Simulation summary

* amorphous Ga₁₆Ge₅₀S₃₄: r2SCAN+rVV10 (remark: a learned potential made the glass) average Born effective charge of Ga 2.63 e, average Born effective charge of Ge 0.77 e, average Born effective charge of S -2.36 e
* amorphous (SiO₂)₀.₈₂₄(B₂O₃)₀.₁₇₆: r2SCAN+rVV10 (remark: a learned potential made the glass) average Born effective charge of B 2.15 e, average Born effective charge of O -1.58 e, average Born effective charge of Si 3.25 e
* amorphous (SnO₂)₀.₇₆(In₂O₃)₀.₁₇(WO₃)₀.₀₇: r2SCAN+rVV10 (remark: a learned potential made the glass) average Born effective charge of In 3.44 e, average Born effective charge of O -2.11 e, average Born effective charge of Sn 4.13 e, average Born effective charge of W 5.75 e
* amorphous (ZnO)₀.₆₆₇(SnO₂)₀.₂₇₅(In₂O₃)₀.₀₅₈: r2SCAN+rVV10 (remark: a learned potential made the glass) average Born effective charge of In 3.26 e, average Born effective charge of O -2.08 e, average Born effective charge of Sn 3.91 e, average Born effective charge of Zn 2.15 e
* amorphous Si₄₆Te₃₁S₂₃: r2SCAN+rVV10 (remark: a learned potential made the glass) average Born effective charge of S -1.68 e, average Born effective charge of Si 1.41 e, average Born effective charge of Te -0.85 e
* amorphous Hf₀.₆₈Al₀.₂Zr₀.₁₂O₁.₂N₀.₄₆₇: r2SCAN+rVV10 (remark: a learned potential made the glass) average Born effective charge of Al 3.02 e, average Born effective charge of Hf 4.84 e, average Born effective charge of N -3.12 e, average Born effective charge of O -2.52 e, average Born effective charge of Zr 4.97 e
* amorphous Si₀.₆Al₀.₄O₁.₆₆₈N₀.₀₈₈: r2SCAN+rVV10 (remark: a learned potential made the glass) average Born effective charge of Al 2.70 e, average Born effective charge of N -1.99 e, average Born effective charge of O -1.68 e, average Born effective charge of Si 3.18 e
* amorphous As₁₅Se₈₅: r2SCAN+rVV10 (remark: a learned potential made the glass) average Born effective charge of As 1.53 e, average Born effective charge of Se -0.26 e
* amorphous (In₂O₃)₀.₇₂₆(Ga₂O₃)₀.₁₆(SnO₂)₀.₁₁₃: r2SCAN+rVV10 (remark: a learned potential made the glass) average Born effective charge of Ga 3.01 e, average Born effective charge of In 3.28 e, average Born effective charge of O -2.14 e, average Born effective charge of Sn 4.00 e
* amorphous (HfO₂)₀.₄₉₆(La₂O₃)₀.₁₉₅(Al₂O₃)₀.₁₈(Y₂O₃)₀.₁₂₈: r2SCAN+rVV10 (remark: a learned potential made the glass) average Born effective charge of Al 2.79 e, average Born effective charge of Hf 4.71 e, average Born effective charge of La 4.13 e, average Born effective charge of O -2.36 e, average Born effective charge of Y 3.81 e
* amorphous (TiO₂)₀.₉₅₃(Bi₂O₃)₀.₀₄₇: r2SCAN+rVV10 (remark: a learned potential made the glass) average Born effective charge of Bi 4.81 e, average Born effective charge of O -2.70 e, average Born effective charge of Ti 5.35 e
* amorphous Ge₂₈Sb₅Te₂₄Se₄₃: r2SCAN+rVV10 (remark: a learned potential made the glass) average Born effective charge of Ge 2.34 e, average Born effective charge of Sb 2.61 e, average Born effective charge of Se -1.47 e, average Born effective charge of Te -0.60 e